Relaxed structures from a DFT study of these cases:
- HfCl4 adsorbed on a full inhibitor layer of (dimethylamino)trimethylsilane (bound by SiMe3(NMe2) + H* → SiC3H9* + C2H7N; 2.5 per nm²) on α-cristobalite SiO2(101) with 4.9 single silanols per nm²
- the reaction O-H* + HfCl4 → O-HfCl3* + HCl at a full inhibitor layer of (dimethylamino)trimethylsilane (bound by SiMe3(NMe2) + H* → SiC3H9* + C2H7N; 2.5 per nm²) on α-cristobalite SiO2(101) with 4.9 single silanols per nm²
- the reaction O-[C3H9Si]* + HfCl4 → O-HfCl3* + [C3H9Si]Cl at a full inhibitor layer of (dimethylamino)trimethylsilane (bound by SiMe3(NMe2) + H* → SiC3H9* + C2H7N; 2.5 per nm²) on α-cristobalite SiO2(101) with 4.9 single silanols per nm²
- HfCl4 adsorbed on a full inhibitor layer of (dimethylamino)trimethylsilane (bound by SiMe3(NMe2) + H* → SiC3H9* + C2H7N; 2.5 per nm²), less one molecule per cell, on α-cristobalite SiO2(101) with 4.9 single silanols per nm²
- the reaction O-H* + HfCl4 → O-HfCl3* + HCl at a full inhibitor layer of (dimethylamino)trimethylsilane (bound by SiMe3(NMe2) + H* → SiC3H9* + C2H7N; 2.5 per nm²), less one molecule per cell, on α-cristobalite SiO2(101) with 4.9 single silanols per nm²
- the reaction O-[C3H9Si]* + HfCl4 → O-HfCl3* + [C3H9Si]Cl at a full inhibitor layer of (dimethylamino)trimethylsilane (bound by SiMe3(NMe2) + H* → SiC3H9* + C2H7N; 2.5 per nm²), less one molecule per cell, on α-cristobalite SiO2(101) with 4.9 single silanols per nm²

They can include metastable forms and reference structures, such as a clean host or a free molecule. Learned potentials proposed many of the starting structures, and made any amorphous part.

A slab (C12Cl4H48HfO64Si36), relaxed in r2SCAN+rVV10 with the first 40 atoms held:
165
Lattice="12.8567 0 0 -2.0524 12.6918 0 0 0 27.5" pbc="T T F"
H 7.08 2.814 6
H 3.353 5.987 6
H -0.375 9.16 6
H 8.755 12.333 6
H 1.73 0.184 6.474
H 10.859 3.357 6.474
H 7.132 6.53 6.474
H 3.405 9.703 6.474
O 5.86 1.102 7.332
O 2.133 4.275 7.332
O 11.262 7.448 7.332
O 7.535 10.621 7.332
Si 6.589 2.542 7.355
Si 2.862 5.715 7.355
Si -0.866 8.888 7.355
Si 8.264 12.061 7.355
Si 2.254 0.295 7.843
O 9.267 0.518 7.773
Si 11.383 3.467 7.843
O 5.539 3.691 7.773
Si 7.656 6.64 7.843
O 1.812 6.864 7.773
Si 3.929 9.813 7.843
O 10.941 10.037 7.773
O 0 2.816 7.898
O 9.129 5.989 7.898
O 5.402 9.162 7.898
O 1.675 12.335 7.898
Si 5.232 0.017 8.345
O 2.383 1.84 8.29
Si 1.505 3.19 8.345
O 11.512 5.013 8.29
Si 10.634 6.363 8.345
O 7.785 8.186 8.29
Si 6.907 9.536 8.345
O 4.058 11.358 8.29
O 7.806 2.577 8.414
O 4.078 5.75 8.414
O 0.351 8.923 8.414
O 9.481 12.096 8.414
Si 9.1 1.718 8.843
Si 5.38 4.894 8.845
Si 1.646 8.064 8.843
Si 10.785 11.241 8.845
O 10.407 2.669 8.867
O 6.681 5.85 8.864
O 2.953 9.015 8.866
O -0.774 12.2 8.863
O 5.231 0.65 9.832
O 1.579 3.813 9.835
O 10.637 6.979 9.84
O 6.973 10.149 9.845
O 8.847 1.12 10.319
O 5.2 4.308 10.335
O 1.395 7.462 10.317
O 10.633 10.654 10.338
O 0.098 2.154 11.198
O 5.517 8.485 11.22
Si 4.628 0.392 11.305
Si 0.92 3.542 11.279
O 9.255 5.317 11.333
Si 10.035 6.734 11.316
Si 6.335 9.877 11.303
O 1.824 11.651 11.306
O -0.095 4.75 11.616
O 3.616 1.58 11.712
O 9.047 7.945 11.712
O 5.322 11.085 11.661
Si 9.423 1.295 11.817
Si 1.971 7.631 11.816
O 10.889 0.628 11.905
Si 5.709 4.523 11.854
O 3.438 6.966 11.906
Si -1.72 10.89 11.857
O 7.162 3.857 12.08
O -0.267 10.241 12.122
O 9.565 2.852 12.209
O 5.845 6.083 12.243
O 2.115 9.187 12.207
O -1.6 12.457 12.225
Si 12.392 1.094 12.279
Si 4.941 7.423 12.294
O 5.835 0.415 12.382
Si 8.706 4.212 12.389
O 11.237 6.743 12.401
Si 1.29 10.566 12.391
O 2.037 3.506 12.45
O 7.458 9.837 12.473
O 8.429 0.524 12.835
Si 3.414 2.735 12.833
O 4.637 3.798 12.817
Si -0.308 5.874 12.755
O 0.975 6.857 12.83
Si 8.854 9.092 12.842
O 10.057 10.176 12.815
Si 5.088 12.243 12.763
O 12.442 1.788 13.733
O 4.992 8.115 13.744
O 8.822 4.753 13.913
O 1.499 11.128 13.901
O -0.621 5.182 14.196
H 2.415 11.276 14.171
O 4.726 11.604 14.219
O 3.315 2.121 14.314
H 9.705 4.938 14.253
O 8.821 8.477 14.327
H -0.194 4.336 14.369
H -0.928 8.139 14.447
H 5.263 10.871 14.534
H 6.258 2.911 14.604
H 8.136 12.619 14.851
H 2.625 6.541 15.003
H -1.045 9.797 15.02
H 10.84 11.625 14.965
H 5.509 5.302 15.092
H 6.896 6.371 15.206
H -0.578 12.621 15.157
Si 12.231 1.247 15.293
H 6.391 1.273 15.258
H 9.757 1.572 15.319
Si 4.817 7.665 15.333
C -1.27 8.763 15.274
C 5.985 2.27 15.443
H 2.42 8.236 15.421
C 10.452 0.753 15.519
C -1.59 12.456 15.53
C 5.9 6.18 15.61
C 3.01 7.341 15.64
Si 9.8 8.428 15.678
Si 4.145 2.21 15.755
H 10.409 6.048 15.927
H 3.368 4.562 15.971
H 6.339 9.512 15.971
H 0.818 3.068 16.113
H -0.666 8.498 16.149
H 1.839 12.472 16.199
H 6.49 2.683 16.323
H 11.967 3.493 16.326
C 5.385 9.125 16.342
H 4.646 9.931 16.334
C -0.165 2.678 16.389
H 8.718 6.287 16.407
C 9.715 6.726 16.43
H 8.949 10.649 16.396
H 10.281 0.409 16.543
H -1.53 12.141 16.575
C 3.571 3.741 16.66
H 5.997 5.926 16.669
H 2.821 7.06 16.679
C 3.733 0.703 16.761
C 9.142 9.691 16.885
H 2.695 0.713 17.098
H 2.66 3.551 17.23
H -0.114 2.374 17.438
H 4.332 4.084 17.364
H 5.537 8.85 17.389
H 8.212 9.359 17.351
H 10.033 6.78 17.476
H 4.369 0.67 17.65
Cl 9.078 3.369 17.687
H 9.868 9.867 17.683
Cl 5.548 12.523 17.799
Hf 7.918 1.813 18.925
Cl 5.88 2.687 19.556
Cl 9.142 1.365 20.821

A slab (C12Cl4H48HfO64Si36), relaxed in r2SCAN+rVV10 with the first 40 atoms held:
165
Lattice="12.8567 0 0 -2.0524 12.6918 0 0 0 27.5" pbc="T T F"
H 7.08 2.814 6
H 3.353 5.987 6
H -0.375 9.16 6
H 8.755 12.333 6
H 1.73 0.184 6.474
H 10.859 3.357 6.474
H 7.132 6.53 6.474
H 3.405 9.703 6.474
O 5.86 1.102 7.332
O 2.133 4.275 7.332
O 11.262 7.448 7.332
O 7.535 10.621 7.332
Si 6.589 2.542 7.355
Si 2.862 5.715 7.355
Si -0.866 8.888 7.355
Si 8.264 12.061 7.355
Si 2.254 0.295 7.843
O 9.267 0.518 7.773
Si 11.383 3.467 7.843
O 5.539 3.691 7.773
Si 7.656 6.64 7.843
O 1.812 6.864 7.773
Si 3.929 9.813 7.843
O 10.941 10.037 7.773
O 0 2.816 7.898
O 9.129 5.989 7.898
O 5.402 9.162 7.898
O 1.675 12.335 7.898
Si 5.232 0.017 8.345
O 2.383 1.84 8.29
Si 1.505 3.19 8.345
O 11.512 5.013 8.29
Si 10.634 6.363 8.345
O 7.785 8.186 8.29
Si 6.907 9.536 8.345
O 4.058 11.358 8.29
O 7.806 2.577 8.414
O 4.078 5.75 8.414
O 0.351 8.923 8.414
O 9.481 12.096 8.414
Si 9.099 1.717 8.845
Si 5.379 4.893 8.846
Si 1.647 8.065 8.841
Si 10.785 11.241 8.848
O 10.407 2.668 8.868
O 6.682 5.848 8.865
O 2.953 9.016 8.867
O -0.774 12.2 8.863
O 5.218 0.654 9.832
O 1.571 3.806 9.838
O 10.645 6.974 9.843
O 6.99 10.15 9.841
O 8.843 1.116 10.319
O 5.187 4.311 10.338
O 1.402 7.461 10.314
O 10.632 10.662 10.344
O 0.109 2.141 11.223
O 5.523 8.468 11.187
Si 4.622 0.397 11.309
Si 0.919 3.538 11.287
O 9.267 5.287 11.315
Si 10.033 6.713 11.313
Si 6.337 9.862 11.287
O 1.806 11.661 11.309
O -0.097 4.748 11.621
O 5.312 11.063 11.625
O 3.62 1.586 11.74
O 9.03 7.914 11.702
Si 9.416 1.275 11.82
Si 1.974 7.64 11.812
O 10.886 0.617 11.9
Si 5.707 4.519 11.854
O 3.439 6.973 11.916
Si -1.731 10.882 11.87
O 7.159 3.846 12.055
O -0.274 10.235 12.128
O 9.55 2.83 12.227
O 5.846 6.08 12.246
O 2.117 9.198 12.2
Si 12.382 1.086 12.302
Si 4.95 7.424 12.28
O -1.617 12.443 12.266
O 5.841 0.402 12.373
Si 8.7 4.198 12.378
O 11.221 6.724 12.416
Si 1.281 10.57 12.393
O 2.043 3.524 12.452
O 7.448 9.814 12.467
Si 5.082 12.208 12.741
O 8.428 0.482 12.829
O 4.646 3.8 12.833
Si -0.305 5.876 12.758
O 0.967 6.874 12.819
Si 8.841 9.061 12.834
O 10.046 10.14 12.807
Si 3.412 2.748 12.854
O 12.405 1.793 13.748
O 5.021 8.143 13.723
O 8.79 4.757 13.895
O 1.493 11.125 13.905
H 9.655 4.988 14.249
O -0.585 5.2 14.211
H 2.411 11.27 14.173
O 4.72 11.521 14.175
O 3.283 2.166 14.344
O 8.8 8.433 14.314
H -0.082 4.409 14.433
H -0.973 8.322 14.39
H 5.14 10.675 14.37
H 6.292 2.787 14.764
H 2.823 6.279 14.765
H 10.328 11.652 15.035
H 9.805 0.467 15.055
H 6.245 1.053 15.111
H 5.812 5.385 15.066
H -1.177 9.898 15.147
Si 12.105 1.372 15.329
H 9.772 2.211 15.305
H 7.033 6.623 15.284
Si 4.822 7.647 15.298
H 2.349 7.895 15.284
C -1.33 8.83 15.289
H -0.961 12.415 15.29
C 5.951 2.036 15.481
C 3.055 7.081 15.472
C 10.269 1.285 15.612
C 6.048 6.294 15.623
C -2.003 12.414 15.618
Si 9.771 8.34 15.669
Si 4.117 2.132 15.786
H 10.584 6.007 15.794
H 0.981 3.008 15.953
H 3.942 4.573 16.149
H -0.691 8.508 16.117
H 6.123 9.594 16.09
H 1.523 12.428 16.129
H 8.865 6.067 16.257
C 9.819 6.59 16.315
H 4.383 9.899 16.274
H 6.491 2.205 16.417
C 0.003 2.729 16.356
H 12.225 3.619 16.38
C 5.165 9.14 16.358
H 2.868 6.673 16.469
H 8.746 10.428 16.567
C 3.527 0.644 16.733
H 10.052 1.129 16.673
C 3.731 3.686 16.746
H 6.11 6.033 16.683
H 10.823 12.107 16.667
C 8.997 9.441 16.962
H 2.494 0.764 17.066
H 2.69 3.738 17.071
H 0.154 2.417 17.392
H 10.119 6.621 17.367
H 5.228 8.86 17.412
H 8.082 8.992 17.357
H 4.146 0.494 17.622
H 4.361 3.737 17.638
Cl 1.607 9.644 17.834
H 9.682 9.584 17.803
Cl 0.354 6.059 17.945
Hf 1.628 7.659 19
Cl 3.79 6.908 19.306
Cl 0.701 8.041 21.069

A slab (C12H48O64Si36), relaxed in r2SCAN+rVV10 with the first 40 atoms held:
160
Lattice="12.8567 0 0 -2.0524 12.6918 0 0 0 25" pbc="T T F"
H 7.08 2.814 6
H 3.353 5.987 6
H -0.375 9.16 6
H 8.755 12.333 6
H 1.73 0.184 6.474
H 10.859 3.357 6.474
H 7.132 6.53 6.474
H 3.405 9.703 6.474
O 5.86 1.102 7.332
O 2.133 4.275 7.332
O 11.262 7.448 7.332
O 7.535 10.621 7.332
Si 6.589 2.542 7.355
Si 2.862 5.715 7.355
Si -0.866 8.888 7.355
Si 8.264 12.061 7.355
Si 2.254 0.295 7.843
O 9.267 0.518 7.774
Si 11.383 3.467 7.843
O 5.539 3.691 7.774
Si 7.656 6.64 7.843
O 1.812 6.864 7.774
Si 3.929 9.813 7.843
O 10.941 10.037 7.774
O 0 2.816 7.898
O 9.129 5.989 7.898
O 5.402 9.162 7.898
O 1.675 12.335 7.898
Si 5.232 0.017 8.345
O 2.383 1.84 8.29
Si 1.505 3.19 8.345
O 11.512 5.013 8.29
Si 10.634 6.363 8.345
O 7.785 8.186 8.29
Si 6.907 9.536 8.345
O 4.058 11.358 8.29
O 7.806 2.577 8.414
O 4.078 5.75 8.414
O 0.351 8.923 8.414
O 9.481 12.096 8.414
Si 9.101 1.72 8.845
Si 5.376 4.895 8.843
Si 1.647 8.065 8.841
Si 10.779 11.242 8.842
O 10.409 2.67 8.866
O 6.683 5.844 8.865
O 2.953 9.018 8.866
O -0.771 12.191 8.865
O 5.235 0.614 9.85
O 1.584 3.804 9.839
O 10.682 6.972 9.84
O 6.984 10.131 9.849
O 8.863 1.142 10.33
O 5.151 4.33 10.334
O 1.413 7.467 10.318
O 10.565 10.673 10.334
O 0.217 2.073 11.232
O 5.554 8.435 11.234
Si 0.98 3.496 11.301
O 9.303 5.263 11.281
Si 10.089 6.675 11.308
Si 6.367 9.831 11.31
Si 4.695 0.359 11.352
O 1.864 11.633 11.391
O -0.077 4.663 11.664
O 9.066 7.858 11.698
O 5.347 11.023 11.678
Si 9.459 1.286 11.824
O 3.691 1.547 11.775
Si 5.73 4.499 11.831
Si 1.989 7.612 11.817
Si -1.733 10.835 11.838
O 10.935 0.635 11.87
O 7.189 3.819 11.923
O 3.459 6.948 11.902
O -0.273 10.153 11.954
Si 12.434 1.051 12.307
O 9.577 2.831 12.281
Si 8.708 4.188 12.339
O 5.876 6.05 12.281
Si 4.961 7.387 12.31
O 2.117 9.16 12.261
O -1.603 12.377 12.307
O 5.924 0.365 12.397
O 2.12 3.496 12.448
O 11.268 6.667 12.414
Si 1.245 10.518 12.377
O 7.503 9.769 12.466
O 8.499 0.479 12.834
O 4.716 3.768 12.844
Si -0.262 5.814 12.785
O 0.989 6.836 12.814
Si 8.882 9.001 12.827
O 10.098 10.068 12.817
Si 5.171 12.183 12.793
Si 3.48 2.72 12.873
O 12.438 1.778 13.747
O 4.985 8.082 13.767
O 8.814 4.737 13.862
O 1.325 11.107 13.891
H 8.516 5.63 14.058
H -0.417 4.204 14.294
O -0.412 5.165 14.261
O 8.851 8.321 14.29
H 4.87 10.583 14.3
O 5.014 11.534 14.269
O 3.368 2.153 14.369
H -0.878 8.273 14.492
H 0.853 10.62 14.572
H 6.387 2.88 14.713
H 2.8 6.071 14.845
H 6.429 1.139 15.029
H 10.339 11.655 15.025
H 9.817 0.539 15.069
H 5.912 5.427 15.135
H -1.273 9.906 15.056
H 2.26 7.713 15.16
Si 12.143 1.378 15.339
H 9.841 2.281 15.349
Si 4.714 7.597 15.339
C -1.314 8.847 15.313
H -0.946 12.417 15.284
C 6.095 2.101 15.419
H 6.992 6.771 15.529
C 2.977 6.948 15.473
C 10.31 1.334 15.633
H 10.428 5.896 15.622
C -1.988 12.405 15.617
C 6.015 6.33 15.742
Si 9.795 8.287 15.669
Si 4.267 2.079 15.771
H 1.079 2.949 15.938
H 2.015 12.336 15.995
H -0.702 8.679 16.205
H 5.87 9.609 16.232
H 3.923 4.477 16.269
C 9.883 6.546 16.309
H 4.117 9.83 16.27
H 6.641 2.277 16.35
C 0.104 2.698 16.362
H -0.486 3.616 16.423
C 4.919 9.102 16.414
H 8.907 6.099 16.51
H 2.738 6.672 16.503
H 8.72 10.375 16.481
C 3.816 0.495 16.633
H 10.1 1.166 16.694
H 10.838 12.091 16.663
C 3.824 3.548 16.831
H 5.999 6.032 16.793
H 2.752 0.449 16.873
C 8.958 9.398 16.909
H 2.804 3.498 17.215
H 10.436 6.557 17.254
H 8.023 8.949 17.253
H 0.263 2.347 17.385
H 4.899 8.809 17.468
H 4.376 0.398 17.566
H 4.501 3.608 17.687
H 9.589 9.561 17.786

A slab (C12Cl4H48HfO64Si36), relaxed in r2SCAN+rVV10 with the first 40 atoms held:
165
Lattice="12.8567 0 0 -2.0524 12.6918 0 0 0 27.5" pbc="T T F"
H 7.08 2.814 6
H 3.353 5.987 6
H -0.375 9.16 6
H 8.755 12.333 6
H 1.73 0.184 6.474
H 10.859 3.357 6.474
H 7.132 6.53 6.474
H 3.405 9.703 6.474
O 5.86 1.102 7.332
O 2.133 4.275 7.332
O 11.262 7.448 7.332
O 7.535 10.621 7.332
Si 6.589 2.542 7.355
Si 2.862 5.715 7.355
Si -0.866 8.888 7.355
Si 8.264 12.061 7.355
Si 2.254 0.295 7.843
O 9.267 0.518 7.773
Si 11.383 3.467 7.843
O 5.539 3.691 7.773
Si 7.656 6.64 7.843
O 1.812 6.864 7.773
Si 3.929 9.813 7.843
O 10.941 10.037 7.773
O 0 2.816 7.898
O 9.129 5.989 7.898
O 5.402 9.162 7.898
O 1.675 12.335 7.898
Si 5.232 0.017 8.345
O 2.383 1.84 8.29
Si 1.505 3.19 8.345
O 11.512 5.013 8.29
Si 10.634 6.363 8.345
O 7.785 8.186 8.29
Si 6.907 9.536 8.345
O 4.058 11.358 8.29
O 7.806 2.577 8.414
O 4.078 5.75 8.414
O 0.351 8.923 8.414
O 9.481 12.096 8.414
Si 9.103 1.719 8.845
Si 5.371 4.89 8.843
Si 1.649 8.067 8.836
Si 10.778 11.243 8.837
O 10.408 2.671 8.864
O 6.678 5.843 8.868
O 2.954 9.02 8.866
O -0.768 12.186 8.866
O 5.272 0.687 9.825
O 1.605 3.818 9.828
O 10.688 6.998 9.834
O 6.926 10.01 9.904
O 8.898 1.111 10.323
O 5.123 4.273 10.311
O 1.422 7.487 10.317
O 10.539 10.68 10.325
O 0.282 2.021 11.153
O 9.3 5.255 11.169
O 2.038 11.514 11.151
Si 4.77 0.29 11.303
Si 1.031 3.447 11.289
Si 10.104 6.652 11.299
Si 6.455 9.786 11.442
O 5.655 8.399 11.64
O -0.005 4.602 11.714
Si 9.529 1.289 11.802
O 7.239 3.723 11.786
Si 5.756 4.354 11.79
O 3.501 6.925 11.838
Si 2.034 7.582 11.803
O 9.107 7.82 11.784
O -0.181 10.183 11.758
Si -1.669 10.824 11.791
O 5.459 11.005 11.794
O 10.997 0.622 11.862
O 3.645 1.296 11.881
O 9.66 2.85 12.194
Si 8.731 4.168 12.229
Si 1.332 10.494 12.171
Si 12.508 1.034 12.272
O 5.859 5.882 12.301
O 2.159 9.129 12.292
O -1.523 12.356 12.286
O 5.973 0.311 12.372
O 2.213 3.397 12.392
O 11.283 6.567 12.399
Si 4.959 7.221 12.493
O 7.681 9.833 12.503
O 8.562 0.529 12.845
O 4.827 3.496 12.795
Si -0.225 5.779 12.796
O 1.024 6.808 12.781
O 10.279 10.001 12.817
Si 5.253 12.209 12.844
Si 3.508 2.567 12.89
Si 9.013 8.998 12.9
O -0.272 1.798 13.675
O 8.785 4.756 13.733
O 1.398 11.179 13.684
H 3.018 5.172 13.775
H 1.072 12.077 13.825
H 8.364 5.595 13.939
O 4.802 7.527 14.069
H -0.759 8.312 14.193
O -0.42 5.208 14.295
O 5.04 11.661 14.341
O 3.31 2.077 14.41
O 9.004 8.389 14.385
H 0.331 4.754 14.687
H 2.243 10.544 14.669
H 6.284 4.776 14.782
C 3.005 5.49 14.814
H 9.576 1.858 14.858
H 10.381 3.432 14.946
H 2.153 6.165 14.935
H 6.048 0.824 14.985
H -0.978 9.814 15.093
H 9.404 11.991 15.121
Si 12.044 1.695 15.248
C -1.061 8.727 15.155
H 6.238 2.537 15.293
Si 4.509 6.459 15.333
C 10.353 2.427 15.369
H 2.837 4.621 15.448
H -1.731 12.205 15.441
C 6.114 5.531 15.55
H 10.376 5.76 15.453
H 6.917 6.272 15.48
Cl 2.927 9.745 15.563
C 5.808 1.614 15.692
H 1.273 2.913 15.736
Si 10.072 8.223 15.674
C 10.13 12.584 15.686
Si 3.976 1.783 15.918
H -0.348 8.381 15.91
H 1.241 12.039 16.029
C 10.024 6.45 16.219
Cl 6.463 9.183 16.202
Hf 5.237 11.135 16.192
C 0.338 2.748 16.275
H 10.059 2.517 16.417
H -0.117 3.715 16.504
H 6.209 5.05 16.525
H 9.018 6.15 16.524
C 3.114 0.272 16.576
H 2.037 0.445 16.599
H 6.302 1.409 16.645
H 9.949 12.4 16.746
H 9.169 10.26 16.805
Cl 6.952 12.557 16.864
H 4.347 3.998 16.994
C 4.006 7.108 17.011
H 3.012 7.553 17.018
H 10.673 6.335 17.092
C 9.577 9.299 17.113
H 0.585 2.276 17.228
C 3.743 3.117 17.201
H 2.717 3.427 17.389
H 4.699 7.779 17.51
H 3.442 0.085 17.601
H 3.941 6.201 17.623
H 10.467 9.494 17.719
H 8.838 8.814 17.752
H 4.128 2.68 18.129
Cl 3.95 11.515 18.147

A slab (C12Cl3H47HfO64Si36), relaxed in r2SCAN+rVV10 with the first 40 atoms held:
163
Lattice="12.8567 0 0 -2.0524 12.6918 0 0 0 27.5" pbc="T T F"
H 7.08 2.814 6
H 3.353 5.987 6
H -0.375 9.16 6
H 8.755 12.333 6
H 1.73 0.184 6.474
H 10.859 3.357 6.474
H 7.132 6.53 6.474
H 3.405 9.703 6.474
O 5.86 1.102 7.332
O 2.133 4.275 7.332
O 11.262 7.448 7.332
O 7.535 10.621 7.332
Si 6.589 2.542 7.355
Si 2.862 5.715 7.355
Si -0.866 8.888 7.355
Si 8.264 12.061 7.355
Si 2.254 0.295 7.843
O 9.267 0.518 7.773
Si 11.383 3.467 7.843
O 5.539 3.691 7.773
Si 7.656 6.64 7.843
O 1.812 6.864 7.773
Si 3.929 9.813 7.843
O 10.941 10.037 7.773
O 0 2.816 7.898
O 9.129 5.989 7.898
O 5.402 9.162 7.898
O 1.675 12.335 7.898
Si 5.232 0.017 8.345
O 2.383 1.84 8.29
Si 1.505 3.19 8.345
O 11.512 5.013 8.29
Si 10.634 6.363 8.345
O 7.785 8.186 8.29
Si 6.907 9.536 8.345
O 4.058 11.358 8.29
O 7.806 2.577 8.414
O 4.078 5.75 8.414
O 0.351 8.923 8.414
O 9.481 12.096 8.414
Si 9.103 1.721 8.84
Si 5.369 4.89 8.844
Si 1.649 8.069 8.837
Si 10.78 11.242 8.841
O 10.409 2.672 8.865
O 6.678 5.84 8.868
O 2.957 9.017 8.864
O -0.77 12.19 8.864
O 5.259 0.654 9.84
O 1.592 3.814 9.828
O 10.687 6.997 9.835
O 6.957 10.033 9.893
O 8.896 1.117 10.32
O 5.107 4.284 10.316
O 1.415 7.495 10.319
O 10.558 10.679 10.332
O 0.31 2.002 11.197
O 9.302 5.245 11.158
O 2.036 11.488 11.223
Si 4.756 0.264 11.325
Si 1.03 3.444 11.291
Si 10.104 6.642 11.297
Si 6.464 9.778 11.417
O 5.668 8.38 11.54
O -0.031 4.578 11.707
O 11.002 0.628 11.847
Si 9.535 1.294 11.792
O 7.228 3.722 11.757
Si 5.747 4.357 11.793
O 3.501 6.918 11.81
Si 2.032 7.584 11.804
O 9.099 7.799 11.795
O -0.171 10.161 11.799
Si -1.652 10.802 11.804
O 5.458 10.991 11.769
O 3.653 1.31 11.88
O 9.646 2.851 12.207
Si 8.713 4.168 12.214
Si 12.509 1.012 12.296
O 5.854 5.884 12.316
O 2.164 9.107 12.336
Si 1.334 10.486 12.287
O -1.531 12.333 12.319
O 5.982 0.309 12.381
O 2.225 3.433 12.379
O 11.278 6.55 12.403
Si 4.963 7.24 12.435
O 7.662 9.805 12.51
O 8.577 0.516 12.831
O 4.833 3.497 12.809
Si -0.227 5.762 12.788
O 1.03 6.775 12.766
O 10.266 9.986 12.815
Si 5.264 12.201 12.807
Si 3.503 2.579 12.88
Si 9.005 8.982 12.904
O 12.542 1.747 13.718
O 8.724 4.774 13.716
H 3.087 5.2 13.771
O 1.373 11.153 13.773
H 8.318 5.629 13.885
H 0.838 11.946 13.886
O 4.824 7.643 13.993
H -0.765 8.298 14.116
O -0.41 5.185 14.289
O 5.118 11.634 14.316
O 3.254 2.118 14.4
O 9 8.378 14.396
H 0.361 4.764 14.682
C 3.041 5.566 14.793
H 9.46 1.865 14.853
H 10.262 3.44 14.895
H 2.142 6.182 14.877
H 6.243 4.889 15.023
H 5.649 0.396 15.078
C -1.038 8.66 15.106
H -0.931 9.747 15.1
H 9.065 12.055 15.148
Si 11.922 1.685 15.26
H 6.201 2.063 15.261
C 10.241 2.448 15.342
Si 4.477 6.642 15.291
H 10.36 5.694 15.374
H 2.932 4.715 15.462
H 6.89 6.443 15.572
Si 10.104 8.157 15.646
H 10.779 12.068 15.557
C 5.607 1.272 15.726
C 6.061 5.738 15.687
C 9.829 12.576 15.736
H 1.148 2.897 15.792
H -0.31 8.263 15.821
Si 3.814 1.721 15.91
H 1.002 12.037 16.025
C 10.037 6.374 16.158
Hf 5.31 11.361 16.191
C 0.208 2.719 16.32
Cl 6.59 9.455 16.255
H 1.737 0.48 16.364
H 9.957 2.567 16.391
C 2.799 0.286 16.514
H -0.257 3.683 16.539
H 9.034 6.084 16.481
H 3.043 8.24 16.51
H 6.03 1.065 16.713
H 6.09 5.376 16.717
C 3.833 7.538 16.782
H 9.569 12.452 16.789
H 4.396 3.918 16.923
H 9.426 10.212 16.899
H 10.707 6.235 17.013
C 9.683 9.183 17.143
C 3.725 3.094 17.166
H 0.447 2.247 17.275
H 2.728 3.493 17.345
Cl 8.647 0.196 17.384
H 3.374 6.773 17.418
H 4.574 8.064 17.379
Cl 3.362 10.91 17.381
H 2.957 0.137 17.585
H 8.868 8.759 17.73
H 10.573 9.207 17.781
H 4.076 2.662 18.109
